{"formula": "Sc2AgAu", "sg": "P4/mmm", "case": "197Au Mössbauer spectrum", "xc": "r2SCAN meta-GGA", "quadrupole splitting (Au) [mm/s]": -0.59, "field gradient Vzz (Au) [×10²¹ V/m²]": -5.60, "field gradient's asymmetry (Au)": 0.00}
{"formula": "CaY2IrO6", "sg": "P21/c", "case": "193Ir Mössbauer spectrum", "xc": "r2SCAN meta-GGA", "quadrupole splitting (Ir) [mm/s]": -5.16, "field gradient Vzz (Ir) [×10²¹ V/m²]": -33.0, "field gradient's asymmetry (Ir)": 0.30}
{"formula": "SrPdAuIn2", "sg": "P4/nmm", "case": "197Au Mössbauer spectrum", "xc": "r2SCAN meta-GGA", "quadrupole splitting (Au) [mm/s]": -0.28, "field gradient Vzz (Au) [×10²¹ V/m²]": -2.66, "field gradient's asymmetry (Au)": 0.00}
{"formula": "HfTi2NiIr2Al3", "sg": "Amm2", "case": "193Ir Mössbauer spectrum", "xc": "r2SCAN meta-GGA", "quadrupole splitting (Ir) [mm/s]": 5.26, "field gradient Vzz (Ir) [×10²¹ V/m²]": 34.0, "field gradient's asymmetry (Ir)": 0.16}
{"formula": "La8Ir3Au3N", "sg": "R-3m", "case": "193Ir Mössbauer spectrum", "xc": "r2SCAN meta-GGA", "quadrupole splitting (Ir) [mm/s]": 0.80, "field gradient Vzz (Ir) [×10²¹ V/m²]": 5.08, "field gradient's asymmetry (Ir)": 0.35}
{"formula": "BaIrSn2Ge", "sg": "I4mm", "case": "193Ir Mössbauer spectrum", "xc": "r2SCAN meta-GGA", "quadrupole splitting (Ir) [mm/s]": -0.27, "field gradient Vzz (Ir) [×10²¹ V/m²]": -1.78, "field gradient's asymmetry (Ir)": 0.00}
{"formula": "MoRh6Ir2", "sg": "C2/m", "case": "193Ir Mössbauer spectrum", "xc": "r2SCAN meta-GGA", "quadrupole splitting (Ir) [mm/s]": -0.38, "field gradient Vzz (Ir) [×10²¹ V/m²]": -2.38, "field gradient's asymmetry (Ir)": 0.43}
{"formula": "AuGaTe2", "sg": "Ibam", "case": "197Au Mössbauer spectrum", "xc": "r2SCAN+rVV10", "quadrupole splitting (Au) [mm/s]": -4.36, "field gradient Vzz (Au) [×10²¹ V/m²]": -41.1, "field gradient's asymmetry (Au)": 0.01}